amorphous SiO2 (OSiMe3: 2.1 nm⁻², OH: 2.1 nm⁻²), surface Si atom (bonded to O and 2 C, and to C of the adsorbate; 1.8 Å below the adsorbate-free surface's top heavy atom) beside reacted CO (turned into C2H3O (with CH3 from the slab, on Si)), surface coverage 0.69 nm⁻² by r²SCAN+rVV10 (remark: one small patch, and a learned potential made the glass; the surface is metastable, as it has a lower form; other products may be lower) => bond length d(Si-O) 1.65 Å, minimum Si–C bond length 1.85 Å, largest bonded Si–C distance 1.86 Å, silicon–carbon bond distance to the adsorbate 1.92 Å